Formula  Symmetry  System  Method  Remark  Result
rutile (TiO$_{2}$)  -  lithium interstitial defect  DD-RSH-CAM  a lower state may be missing; a further charge may be stable; this method missed its lab check  q$_{max}$ (stable charge states) 1 e; q$_{min}$ (lowest stable charge state) 0.00 e
gas-phase dissociation EtOH → C2H5 + OH  -  parent molecule: ethanol  B2GP-PLYP-D3(BJ)//ωB97X-D3(BJ)  not checked against measurements  D_0 3.87 eV
(101) surface of α-cristobalite SiO$_{2}$ with a single-silanol density of 4.9 nm⁻²  -  reacted InMe2(OiPr) (turned into C5H14InO (with H from the slab, on O)), areal coverage of 0.61 per square nanometer  r2SCAN on r2SCAN+rVV10 geometries  other products may be lower  adsorbate-induced VL shift vs. the surface before adsorption -0.76 eV
Cl + Sb system (two neutral atoms in free space)  -  lowest-lying state found, measured from the free-atom dissociation limit  scalar-relativistic r2SCAN  not checked against measurements  V(r = 1.2 Å) 66.59 eV; V(r = 1.3 Å) 44.17 eV; V(r = 1.4 Å) 28.39 eV; V(r = 1.5 Å) 17.43 eV; V(r = 1.6 Å) 9.945 eV; V(r = 1.8 Å) 1.589 eV
Nb lattice-matched in-plane to an Pd(111) substrate  -  1 ML film  r2SCAN+rVV10  the slab's magnetism may be an artefact  E$_{vac}$ − E$_{F}$ 5.06 eV; minimum first-layer–substrate Pd distance 2.75 Å; q$_{Bader}$ per atom (first layer) 0.38 e; abs(m$_{s}$) per atom in the topmost layer, Hirshfeld partitioning 0.18 μ_B; d-band center of the top layer relative to the Fermi level 0.81 eV
AlN(0001) with 0.75 ML NH$_{2}$ + 0.25 ML NH$_{3}$ on the surface Al atoms  -  reaction Ru(chd)(CO)3 → Ru(chd)(CO)2* + CO (Ru(chd)(CO)3 = tricarbonyl(1,3-cyclohexadiene)ruthenium), slab cell with a surface area of 1.00 nm²  rev-vdW-DF2//r2SCAN+rVV10  r2SCAN+rVV10 missed its lab check on barriers; the polar slab has an unscreened field  activation energy from the adsorbed state 2.13 eV; transition-state energy relative to the separated reactants 1.62 eV
W(CH$_{3}$)$_{4}$ on tetragonal WSi$_{2}$(112) with Si termination  -  -  rev-vdW-DF2  this method missed its lab check; some starts fell apart, so it may be short-lived  E$_{form}$ (ref. W(s), CH$_{4}$(g), H$_{2}$(g)) 3.33 eV
amorphous oxide with a metal composition of In:Ga:Zn = 3:1:1  -  In atom (bonded to 5 O at 2.09 to 2.24 Å), quenched structure 2, no defects  LAK on r2SCAN geometries  such values missed their lab check, which had only other elements; a learned potential made the glass  indium-115 quadrupolar coupling C_Q 262 MHz
Pt  Fm$\bar{3}$m  interstitial carbon at an intrinsic stacking fault on the (111) plane  r²SCAN  not checked against measurements  ΔE$_{seg}$, most favourable site in the fault, negative values favouring segregation -0.207 eV
gas-phase dissociative ionization e⁻ + BH(OMe) → B(OMe)⁺ + H + 2 e⁻  -  -  B2GP-PLYP-D3(BJ)//ωB97X-D3(BJ)  not checked against measurements  thermochemical threshold E$_{th}$(0 K) 11.21 eV
lone fluorine adatom on monolayer MoS$_{2}$  -  -  GGA-PBEsol  the same calculation in r2SCAN+rVV10 missed its lab check on barriers  lowest hopping diffusion barrier 0.558 eV
atomic I adsorbed on Si-terminated C54-TiSi2(111)  -  -  r2SCAN+rVV10//rev-vdW-DF2  the same calculation in rev-vdW-DF2 missed its lab check  adsorption energy (negative values indicate binding) -2.45 eV; E$_{form}$ using HI gas and H$_{2}$ gas as references -1.36 eV
amorphous In-Ga-Zn oxide (In:Ga:Zn = 3:2:1)  -  In atom (neighbours O at 2.13, 2.16, 2.20, 2.21, 2.23 and 2.36 Å; nearest metal Ga at 3.16 Å; 2.63 Å from the defect) at interstitial H (charge 0; as H on metal; nearest metals Ga at 1.9 Å, In at 2.4 Å, In at 2.5 Å, In at 2.6 Å and Ga at 2.9 Å)  r²SCAN  a learned potential made the glass; this method's Ga and In couplings were 30 to 70% too small in two measured radicals; the isotropic part lacks core polarization; this form is never the stable one in HSE06  a$_{iso}$(¹¹⁵In) -44.9 MHz; smallest-magnitude eigenvalue of the In-115 hyperfine matrix -42.8 MHz; ¹¹⁵In hyperfine coupling tensor principal component (intermediate in magnitude) -44.4 MHz; largest-magnitude principal value of the ¹¹⁵In hyperfine tensor -47.4 MHz
H interstitial in amorphous In-Ga-Zn-O (In:Ga:Zn = 5:1:3)  -  simulation cell of 168 atoms, sample ID 2  HISS  a learned potential made the glass; the activation energy is too high, to judge by measurements; the highest saddle's energy is only estimated  long-range migration barrier from the lowest-energy site, charge state +1 1.72 eV
one Nb atom on free-standing pristine monolayer 1T-TiS2  -  -  RPBE on r2SCAN+rVV10 geometries  the same calculation in r2SCAN+rVV10 missed its lab check; a lower state that displaces an atom of the sheet isn't counted  E$_{ads}$ at the most favorable site, referenced to the isolated atom, positive for binding 5.98 eV
wurtzite AlN with Y on 41.7% of the cation sites  -  stress-free, one quasi-random Al28Y20N48 cell  r2SCAN+rVV10  this method missed its lab check  electromechanical coupling coefficient k_t² 17.7 %